DFT results

When hexagonal KLiSO4 (lithium potassium sulphate) [P6_3, hexagonal] is calculated with vdW-DF-cx, the calculated widest gap near the Fermi level is 5.636 eV and the calculated gap between filled and empty levels is 5.636 eV.